DFT results

compound & case & method & remark & result \\
\hline
amorphous Si$_{3}$N$_{4}$ with surface densities of 4.3 F per nm² and 4.3 NH per nm² & N atom (bonded to 2 C, and to Si of the surface) of intact adsorbed pyridine, adsorption density 0.86 nm⁻² & r²SCAN ΔSCF on r²SCAN+rVV10 geometries & not checked against measurements; one small patch, and a learned potential made the glass; the surface is metastable, as it has a lower form; less sure, as electrons probably drifted into a level that the hole pulls down & ΔBE(N 1s) relative to N bonded to 2 C in gaseous pyridine 1.17 eV; final-state (screening) part of the N 1s shift (relative to N bonded to 2 C in gaseous pyridine) -1.47 eV \\
short-circuited TiN(111)/Hf$_{0.5}$Zr$_{0.5}$O$_{2}$(001)/TiN(111) capacitor with a polar Pca2_1 film and Ti-terminated electrodes & 8 cation planes thick, ordered alloy, rock-salt TiN strained to fit the film, abrupt single-domain model, polarization counted from cubic fluorite, with 1/2 O removed and 1/2 N added for each outermost cation at its top interface & r²SCAN+rVV10 & not checked against measurements; such voltages were far off in lab checks, mostly with the wrong sign & built-in voltage V$_{bi}$ (top minus bottom electron barrier, D = 0) 0.15 V \\